DFT results

Mg4ZnO5 in R3m by vdW-DF-cx (remark: doubtful: it includes the strain energy of another functional's geometry) → E_f -2.5 eV atom⁻¹
B1 hafnium carbide, +1.5% strain applied along the [110] axis by r²SCAN (remark: without LO-TO splitting) → highest phonon wavenumber at q = 0 (without LO–TO splitting) 430 cm^-1